Computed values

Calculations on the reaction MoCp2Cl2* → Mo(cyclo[CCHCHCHCH])CpCl2* + H* on Mo(110) precovered with 1.7 (Cp) per nm² (1.75 nm² cell) with RPBE//rev-vdW-DF2 (remark: the barrier may be too low, as DFT didn't follow the whole path) yield a change in transition-state energy from the clean surface, with both energies relative to the gas of 0.84 eV.

Calculations on the surface step CH3OH* → CH3* + OH* on Ir (211) precovered by 1.6 (EtCp) per nm² (1.82 nm² cell) with r2SCAN+rVV10//rev-vdW-DF2 (remark: the same calculation in rev-vdW-DF2 missed its lab check on clean surfaces' barriers; the clean surface's cell may differ in width) yield a change in transition-state energy from the clean surface, with both energies relative to the gas of 0.08 eV.